First-principles data

Crystal & Symmetry & Case & Method & Result \\
\hline
CrMo2O8 & P-3m1 & - & r²SCAN+rVV10 & density 3.974 g/cm³; mean distance to the nearest neighbour 1.767 Å; lattice constant a 5.570 Å; lattice constant c 5.783 Å; mean distance from the Cr site to its 6 nearest neighbours 1.877 Å \\
LiZrPdAl & P$\bar{4}$3m & - & r²SCAN+rVV10 & calculated band gap 0.00 eV \\
Al$_7$PAs$_2$Sb$_4$ & R3m & under 6 GPa & HSE06 & calculated band gap 1.02 eV \\
ordered Mg$_{0.5}$Hg$_{0.5}$Te$_{0.125}$S$_{0.125}$Se$_{0.75}$ & Cm & - & PBE0 & calculated smallest direct gap 1.394 eV \\